With PET-OMat-S (machine-learned potential), we obtain for Ga4InP5 in I-4m2 a frequency of the lowest Γ-point optical mode (negative values denote imaginary frequencies) of 61.70 1/cm. Calculations on Mg2Ga2S2Se3 in P-3m1 with rVV10 yield a frequency of the lowest Γ-point optical mode (negative values denote imaginary frequencies) of 33.12 1/cm.